First-principles data

formula  system  method  remark  Φn(P away from electrode) − Φn(P toward electrode) [eV]  electron barrier for polarization away from the electrode minus that for polarization toward it, with the difference scaled to a thick film [eV]  λ_eff of the electrode/film interface [Å]
ferroelectric Pca2_1 ZrO2(001) film sandwiched between Rh(111) electrodes under short-circuit conditions  single-domain slab with 8 cation planes, fcc rhodium strained to fit it, atomically abrupt interfaces, polarization measured from the cubic fluorite structure  r2SCAN+rVV10  this method missed its lab check; includes any change in the interface's bonding  -0.37  -0.32  -0.026